Simulation summary

When the (1 1 0) surface of Heusler TiCo2Sn (4.2 Å thick) is calculated with SevenNet-l3i5 (machine-learned potential), the surface energy σ is 1.22 J/m^2.
We ran GAM on a neutral vacant Pd site (Va(Pd)) in ScPdAuAg (I-4m2, no. 119) (32-site supercell, all Δμ = 0 relative to the elemental phases) (remark: doubtful: it includes the strain energy of another functional's geometry) and found that its defect formation energy is 2.14 eV.